First-principles data

formula & symmetry & functional & volume [Å³/atom] \\
\hline
PuHICl & R3m & r2SCAN+rVV10 & 24.3 \\
Bi$_{4}$Ag$_{3}$MgBa$_{2}$ & P$\bar{4}$m2 & r2SCAN+rVV10 & 29.4 \\
PtPS$_{4}$ & P$\bar{1}$ & r2SCAN+rVV10 & 24.0 \\
Fe$_{5}$WNb$_{2}$B$_{2}$ & P4/mbm & r2SCAN & 11.4 \\
LiFr$_{2}$AsO$_{4}$ & Cmc2$_{1}$ & r2SCAN & 19.9 \\
Sr3Pt4Zn7 & C2/m & r2SCAN & 19.6 \\
Y2Mg3Co2 & Cmmm & r2SCAN & 22.2 \\
GaV$_{2}$Ti & Cmcm & r2SCAN & 14.8 \\